Calculated properties

We ran r2SCAN ΔSCF on r2SCAN+rVV10 geometries on a C atom (in C8H17N2Ni; bonded to 2 N and C) of the adsorbed product of the step O-H* + Ni(iPr-amd)2 → O-Ni(iPr-amd)* + HiPr-amd (iPr-amd = N,N'-diisopropylacetamidinato) on OH-terminated α-cristobalite SiO2(101) bearing 4.9 single Si–OH groups per square nanometer (θ = 0.61 nm⁻²) (remark: not checked against measurements; the product may have lower forms; less sure, as electrons probably drifted into a level that the hole pulls down) and found that its shift in C 1s core ionisation energy relative to carbon attached to 4 H in CH4 gas is 1.58 eV and its final-state component ΔE_final of the C 1s shift from C bonded to 4 H in CH4 gas is -2.15 eV.
When a C atom (bonded to H, 2 C and Co; C-C 1.50 to 1.51 Å, C-Co 2.02 Å) of intact adsorbed CoCp2 on bare Ir(111) (coverage 0.98 per nm²) is calculated with RPBE ΔSCF on r2SCAN+rVV10 geometries (remark: not checked against measurements; partly dissociated, with a bond stretched by over 18%; may be in another magnetic state), the work-function-corrected C 1s binding energy shift vs. C with 4 bonded H neighbours in CH4 vapour (Φ of the adsorbate-free surface added) is -2.06 eV.
We ran HSE06 ΔSCF on r2SCAN+rVV10 geometries on a C atom (in C7H11HfN; bonded to H, 2 C and Hf; one of 5 alike) of the adsorbed product of the step O-H* + O-Hf(C5H5)(NMe2)2* → (O)2Hf(C5H5)(NMe2)* + HNMe2 (earlier: HfCp(NMe2)3 binds at O-H and loses NMe2 as HNMe2) on hydroxylated (001) face of monoclinic-phase HfO2 bearing 7.6 bridging OH groups per square nanometer (θ = 0.95 nm⁻²) (remark: not checked against measurements; the product may have lower forms) and found that its ΔEB(C 1s) vs. C bonded to H, 2 C and Hf in HfCp(NMe2)3(g) is -0.10 eV.
We ran PBEsol ΔSCF on HSE06 geometries on a C atom (bonded to 1 C at 1.58 Å and 3 Si at 1.91 to 1.93 Å; bonded to the added C; 2.1 Å into the 4H-SiC from the interface) at C on Si's site (charge 0; 0.9 Å into the 4H-SiC from the interface) in a stack of nitrided SiO2/4H-SiC(11-20) (remark: atoms' shifts narrowly missed their lab check; one small model of the interface) and found that its C 1s binding energy shift with respect to the same atom without the defect is 0.57 eV, its C 1s core-level shift in the initial-state approximation, with respect to the same atom in the absence of the defect is 0.63 eV and its screening part of the defect-induced C 1s core-level shift (same atom, with vs. without the defect) is -0.06 eV.